First-principles data

monoclinic hafnium oxide [No. 14], defect pair of an interstitial N atom and Sn replacing Hf, charge -1, on the O site with 3 Hf at 2.04 to 2.14 Å, atom: O with 2 Hf at 2.01 to 2.06 Å and 1 Sn at 2.19 Å, 2.2 Å from the defect / r²SCAN / QTAIM atomic charge of O in the ground state: -1.30 e / defect-induced change in the Bader charge on oxygen: -0.01 e
α-cristobalite SiO2(101) with 2.4 OSiMe3 and 2.4 OH per nm², O atom (in C2H4O2; bonded to H and C) of reacted acetic acid (turned into C3H7O2 (with CH3 from the slab, on Si)), coverage 0.61 per nm² / r²SCAN on r²SCAN+rVV10 geometries (remark: one of several forms of this termination; other products may be lower) / Q_Bader of O (ground state): -1.21 e / Bader charge on core-ionised O, counting the hole's positive charge: -0.73 e / Bader electron gain ΔN of the adsorbate in response to core ionization (overestimates the transferred charge): 0.33
bare amorphous InGaZnO4, surface O atom (bonded to 2 Ga and Zn; 3.1 Å below the surface's top heavy atom) / r²SCAN on r²SCAN+rVV10 geometries (remark: one small patch, and a learned potential made the glass) / Q_Bader of O (ground state): -1.27 e / Bader charge on core-ionised O, counting the hole's positive charge: -0.78 e
corundum (alumina), defect pair of an interstitial H atom and La replacing Al, charge state -1 / r²SCAN / Bader atomic charge at a single O site (distance to defect centre: 1.7 Å): -1.59 e / Bader atomic charge at a single O site (distance to defect centre: 1.9 Å): -1.62 e / Bader atomic charge at a single Al site (distance to defect centre: 2.1 Å): 2.50 e / Bader atomic charge at a single O site (distance to defect centre: 2.4 Å): -1.67 e / Bader atomic charge at a single Al site (distance to defect centre: 2.5 Å): 2.50 e / O Bader charge (mean of 2 atoms, 2.5 Å from defect centre): -1.60 e
clean m-ZrO2(-111), surface O atom (bonded to 3 Zr, and to C of the adsorbate; 0.4 Å below the adsorbate-free surface's top heavy atom) beside reacted hexafluorobutadiene (split into C4F4 (on O and Zr) and 2 × F (on Zr)), coverage = 0.75/nm2 / r²SCAN on r²SCAN+rVV10 geometries (remark: other products may be lower) / Q_Bader of O (ground state): -1.30 e / Bader charge on core-ionised O, counting the hole's positive charge: -0.78 e
added oxygen atom in amorphous W4N, 2.05, 2.06, 2.10 and 2.16 Å from four nearby tungsten atoms, at one cell's lowest-energy site / r²SCAN (remark: a learned potential made the glass) / Bader charge Q_B of oxygen: -1.22 e / approx. partial volume V_O: 7.0 Å3 / max. host atom displacement (N moves most): 0.42 Å
anatase (titanium dioxide), Al replacing Ti, charge -1, atom: O with 2 Ti at 1.90 Å and 1 Al at 1.92 Å, 1.9 Å from the defect / r²SCAN / QTAIM atomic charge of O in the ground state: -1.26 e / defect-induced change in the Bader charge on oxygen: -0.10 e
H-terminated Si0.5Ge0.5(100)-(2×1) (one H per dimer atom), O atom (in CO; bonded to C) of reacted CO (inserted into a surface Ge-Si bond), coverage = 0.82/nm2 / r²SCAN on r²SCAN+rVV10 geometries (remark: one random arrangement of the alloy; other products may be lower; less sure, as electrons probably drifted into a level that the hole pulls down) / Bader charge on core-ionised O, counting the hole's positive charge: -0.69 e / Bader electron gain ΔN of the adsorbate in response to core ionization (overestimates the transferred charge): 0.78
Ru(0001), with a quarter layer of O in hcp hollows (2×2), surface O atom (bonded to 2 Ru, and to Si of the adsorbate; 0.6 Å above the adsorbate-free surface's top heavy atom) beside reacted SiH2Cl2 (split into ClHSi (on O and Ru), H (on Ru) and Cl (on Ru)), coverage 0.99 per nm² / r²SCAN on r²SCAN+rVV10 geometries (remark: other products may be lower) / Q_Bader of O (ground state): -1.31 e / Bader charge on core-ionised O, counting the hole's positive charge: -0.87 e